gas-phase reaction Mo((CH3)3CN)2(N(CH3)2)2 + SiH3OH → Mo((CH3)3CNH)((CH3)3CN)(N(CH3)2)2(OSiH3), second reactant: a molecular model of a lone silanol, in its smallest model; surface modeled: silica | ωB97X-D3(BJ) | Hirshfeld charge of Mo in the first reactant: 0.76 e | H–O bond length (reacting bond, second reactant): 0.96 angstrom | H-O Mayer BO (reacting bond, reactant 2): 0.94